DFT results

| Crystal | Case | Theory | Average distance from each atom to its closest neighbor [Å] | Smallest first-neighbour distance of copper [Å] | Largest Cu–ligand distance in the first coordination shell [Å] |
|---|---|---|---|---|---|
| kesterite-type copper zinc tin sulfide | uniaxial [001] strain of -4.5%, laterally clamped | r2SCAN | 2.287 | 2.263 | 2.264 |